Calculated properties

EuRhGeH [P4/nmm, #129]; r2SCAN; Eu–H nearest-neighbor distance 2.39 angstrom; Rh–Ge nearest-neighbor distance 2.44 angstrom
PbNi(SeO3)2 [Cmc21]; r2SCAN+U; effective mass of holes in the c direction 6.0 mₑ; hole effective mass along the a axis 12 mₑ; m*_h,b 49 mₑ
CsGdZnTe3 [Cmcm, #63]; r2SCAN+rVV10; abs(m_spin) on Gd (SOC) 6.99 μB
Ca2VIr3 [P63/mmc, #194]; r2SCAN; average volume of calcium atoms by Bader partitioning 12.0 Å3; average volume of vanadium atoms by Bader partitioning 11.2 Å3; average volume of iridium atoms by Bader partitioning 23.3 Å3